Computed values

Within DFT-PBEsol, SnSi2O6 in C2/c, monoclinic (under biaxial strain of +0.5% in the (100) plane) is found to have a longest O bond length in the first coordination shell of 1.682 angstrom and a relative change in the (100) interplanar spacing of -0.329 %.